DFT results

Formula  System  Theory  Remark  Result
gaseous WO2(OMe)2  name: dimethoxodioxotungsten  r²SCAN-D4//ωB97X-D3(BJ)  not checked against measurements  vertical ionization energy 10.13 eV; adiabatic ionization potential 9.84 eV; adiabatic electron affinity EA_ad 0.73 eV; anion VDE 1.97 eV
gas-phase dissociative ionization e⁻ + GeCl3(SMe) → GeCl2(SMe) + Cl⁺ + 2 e⁻  -  PBE0-D3(BJ)//ωB97X-D3(BJ)  not checked against measurements  thermochemical threshold Eth(0 K) 16.69 eV